Simulation summary

compound & system & theory & remark & ΔEB(O 1s, initial state) with respect to the pristine-film O average [eV] & defect-induced initial-state shift in the O 1s binding energy of the same atom [eV] \\
\hline
a-InGaZnO4 (cooling rate 3 K/ps) & O atom (bonded to 3 Ga; 3.97 Å from the defect) at interstitial H (charge -1; as a hydroxyl; nearest metals Ga at 2.4 Å, In at 2.4 Å, Zn at 2.4 Å, In at 2.7 Å and Ga at 3.4 Å) & r²SCAN & not checked against measurements; a learned potential made the glass; metals trap two of the electrons, and in HSE06 such forms are almost never as stable as charge +1; includes a lasting rearrangement of the glass; without the cell's charged background, about 0.2 eV higher per unit of positive charge; with the core hole its sign may differ & -0.11 & -0.31 \\
amorphous Ga2O3 & O atom (bonded to 3 Ga; to 4 Ga without the defect; 2.02 Å from the defect) at an O vacancy (charge +2; the missing O was bonded to 3 Ga; nearest metals Ga at 2.2 Å, Ga at 2.3 Å, Ga at 2.7 Å, Ga at 3.3 Å and Ga at 3.8 Å) & r²SCAN & not checked against measurements; a learned potential made the glass; without the cell's charged background, about 0.2 eV higher per unit of positive charge; with the core hole its sign may differ & 0.63 & 0.82 \\
amorphous In-Ga-Zn oxide (In:Ga:Zn = 1:4:1) & O atom (bonded to 2 Ga and 1 Zn; 3.52 Å from the defect) at interstitial H (charge +1; as a hydroxyl; nearest metals Ga at 2.5 Å, Ga at 2.5 Å, Ga at 2.7 Å, Ga at 2.7 Å and Ga at 2.8 Å) & r²SCAN & not checked against measurements; a learned potential made the glass; without the cell's charged background, about 0.2 eV higher per unit of positive charge; with the core hole its sign may differ & 0.09 & 0.07 \\
amorphous In-Ga-Zn oxide (In:Ga:Zn = 1:3:2) & O atom (bonded to 2 Ga and 1 Zn; to 1 In and 2 Ga without the defect; 3.53 Å from the defect) at interstitial H (charge -1; as a hydroxyl; nearest metals Ga at 2.4 Å, Zn at 2.6 Å, In at 3.0 Å, Ga at 3.1 Å and Zn at 3.3 Å) & r²SCAN & not checked against measurements; a learned potential made the glass; metals trap two of the electrons, and in HSE06 such forms are almost never as stable as charge +1; includes a lasting rearrangement of the glass; without the cell's charged background, about 0.2 eV higher per unit of positive charge; with the core hole its sign may differ & -0.35 & -0.31 \\